{"compound": "MgPbSe2", "space_group": "C2/m", "system": "P substituting for Se (next to 3 Mg and 3 Pb), 1 in 16", "method": "AM05", "remark": "doubtful: it includes the strain energy of another functional's geometry", "substitutional energy [eV]": 2.00}
{"compound": "monoclinic NiBiF5", "space_group": "C2/c", "system": "Sn at the Bi position, 1 in 4", "method": "PBEsol", "remark": "not the ground state", "substitutional energy [eV]": 0.50}
{"compound": "Mo3Ni", "space_group": "Pm-3n", "system": "Pb substituting for Mo, 1 in 24", "method": "LDA", "remark": "doubtful: it includes the strain energy of another functional's geometry", "substitutional energy [eV]": 2.10}
{"compound": "cubic Zr3Zn3N", "space_group": "Fd-3m", "system": "Cd at the Zr position, 1 in 12", "method": "HSE06", "substitutional energy [eV]": 2.15}
{"compound": "orthorhombic perovskite CaVO3", "system": "Sc at the Ca position, 1 in 8", "method": "PBEsol", "remark": "doubtful", "substitutional energy [eV]": 0.03}
{"compound": "4Hb-TaSe2", "system": "P at the Se position (site 1 of 2), 1 in 24", "method": "r2SCAN", "remark": "doubtful: it includes the strain energy of another functional's geometry", "substitutional energy [eV]": 0.81}
{"compound": "Zr2Ti2VN5", "space_group": "R-3m", "system": "Na substituting for Zr, 1 in 8", "method": "r2SCAN", "remark": "doubtful: the cells may differ in a second way, such as a distortion that only some of them made, so their differences needn't come from the stated change", "substitutional energy [eV]": 1.66}
{"compound": "tetragonal Mo3B2", "space_group": "P4/mbm", "system": "Cr at the Mo position (12-fold site), 1 in 18", "method": "r2SCAN", "substitutional energy [eV]": 0.02}